crystal	system	functional	remark	result
polar orthorhombic HfO2 (space group 29) with a cation-site Ce fraction of 18.8%	at zero stress, single quasirandom Hf26Ce6O64 supercell without domain walls, tensor axes: 1 long axis, 3 along P (P = 0 in fluorite)	r2SCAN+rVV10	not checked against measurements	elastic stiffness constant C11 361 GPa; elastic stiffness constant C22 396 GPa; elastic stiffness constant C33 384 GPa; elastic stiffness constant C23 142 GPa; elastic stiffness constant C13 123 GPa; elastic stiffness constant C12 153 GPa
In2O3 in the amorphous phase	In atom (with a share of the trapped electrons; neighbours O at 2.16, 2.20, 2.27 and 2.33 Å; nearest metal In at 2.85 Å; 4.42 Å from the defect) at interstitial H (charge -1; as a hydroxyl; nearest metals In at 2.2 Å, In at 2.4 Å, In at 2.5 Å, In at 3.0 Å and In at 3.4 Å)	LAK on r2SCAN geometries	such values missed their lab check, which had only other elements; a learned potential made the glass; it may ionize in a larger cell; metals trap two of the electrons, and in HSE06 such forms are almost never as stable as charge +1	¹¹⁵In NMR quadrupolar coupling parameter C_Q -219 MHz; quadrupolar asymmetry 0.29
rearranged form of bare β-Si3N4(0001), after replacing 2 N by 3 O at 5.3 places per nm²	reaction 2 N(surface) + 3/2 O2(g) → 3 O(surface) + N2(g), surface area of 1.50 nm² per cell	rev-vdW-DF2//r2SCAN+rVV10	not checked against measurements; a rebuilt layer, which a real surface needn't reach; its edge-sharing tetrahedra may be unusually reactive; the slab may be too thin	cumulative average reaction energy up to this coverage, starting from zero -10.40 eV
AlCl3(ads) → AlCl2(ads) + Cl(ads) on the Mo(111) surface	-	rev-vdW-DF2	this method missed its lab check; it probably has a faster way to split	Ea from the adsorbed reactant 0.29 eV; saddle-point energy with respect to the gaseous reactant -3.63 eV